Calculated properties

Calculations on Os3Ti2Zr (P4/mmm) with r2SCAN yield a magnetization M of 0.00 μB/atom. With r2SCAN+rVV10, we obtain for SnCdK2 (Cmcm) a ρ of 3.49 g cm⁻³, a signed distance to the hull of all other phases (positive above) of -42 meV per atom and an energy of cohesion of 1.94 eV per atom. Calculations on olivine lithium cobalt phosphate with r2SCAN+U yield a ΔE_f of -2.28 eV per atom. With r2SCAN+rVV10, we obtain for TlSeCl (P1) a shear elastic modulus of 8.4 GPa and a Young's modulus of 22.3 GPa. Calculations on Al2Ac2I (R-3m) with r2SCAN+rVV10 yield a ρ of 6.58 g cm⁻³, a signed distance to the hull of all other phases (positive above) of -45 meV per atom, an energy of cohesion of 4.20 eV per atom and a D(E_F) of 0.33 per eV per atom. With r2SCAN, we obtain for BaSb2Xe5F22 (Fmmm) a ΔE_f of -1.76 eV per atom. Calculations on Fe3SiH (Pm-3m) with r2SCAN yield a maximum local magnetic moment of 2.35 μB, a saturation magnetization of 1.79 T, a modulus of the electron spin polarization P(E_F) of 45 % and an E(lowest non-FM order) − E(FM) of 26 meV per magnetic atom. With r2SCAN+rVV10, we obtain for Hg2Sb2HBr (R3m) a magnetization M of 0.00 μB/atom. With r2SCAN, we obtain for PbGeP2Se6 (P21) a ΔE_f of -0.28 eV per atom. With r2SCAN+rVV10, we obtain for sodium tetrachlorozincate (I-42m) a mean atomic volume of 28.5 Å^3/atom. Calculations on Hf2BC (Cmcm) with r2SCAN yield a ΔE_f of -0.94 eV per atom. Calculations on AuCa (Pm-3m) with r2SCAN, for the best-conducting or the mean polarisation (remark: above a zero of ε1 at 2.31 eV that is too damped to count) yield a lowest plasmon energy ħω_p (highest-conductivity or averaged polarization) of 10.81 eV. With r2SCAN, we obtain for CdTi3N (Pm-3m) a minimum over directions of the r2SCAN phonon-limited resistivity ρ at 300 K of 55.32 μΩ-cm, a resistivity anisotropy ρ_max/ρ_min (r2SCAN) of 1, an electrical resistivity due to phonon scattering at 77 K, calculated with Ziman's formula and the r2SCAN functional of 6.61 μΩ-cm, a temperature coefficient of the phonon-limited resistivity at 300 K in r2SCAN of 0.389 % per K, an electron transport lifetime τ_tr at 300 K (Drude model, r2SCAN) of 10.7 fs and a Drude plasma frequency calculated with r2SCAN of 2.88 eV. Calculations on Mg9Se8I2 (P-3m1) with r2SCAN yield a magnetization M of 0.00 μB/atom. Calculations on Lu3In3SnTe7 (R3) with r2SCAN+rVV10 yield a calculated electronic band gap of 1.05 eV. With evGW0, we obtain for aluminum tantalate (C2/m) a calculated electronic band gap of 7.10 eV.